Simulation summary

When SSeZn2 (space group P-4m2) (-0.75% biaxial strain parallel to (110)) is calculated with PBE, the out-of-plane strain normal to (110) is 0.856 %.
When AsFe4Sb (space group P4mm) (-3.6% biaxial strain parallel to (110)) is calculated with PBEsol, the out-of-plane strain normal to (110) is 5.340 %.
We ran PBE on AlCu (space group P4/mmm) (+2% biaxial strain parallel to (110)) and found that its out-of-plane strain normal to (110) is -1.120 %.
We ran PBEsol on Ga3P2Sb (space group I-4m2) (-1.5% biaxial strain parallel to (110)) and found that its out-of-plane strain normal to (110) is 1.336 %.
We ran r2SCAN on tetragonal perovskite O3RuSr (space group I4/mcm) (+1% biaxial strain parallel to (110)) and found that its out-of-plane strain normal to (110) is -0.601 %.
We ran r2SCAN on LiMnVF6 (space group P42nm) (-2.25% biaxial strain in the (110) plane) and found that its out-of-plane strain normal to (110) is 1.295 %.
When ZrAl3-type Pd3Tl (space group I4/mmm) (+1.5% biaxial strain parallel to (110)) is calculated with PBEsol, the out-of-plane strain normal to (110) is -1.640 %.
We ran PBEsol on Sr2NbTiO6 (space group P4/mmm) (-1.5% biaxial strain in the (110) plane) and found that its out-of-plane strain normal to (110) is 1.159 %.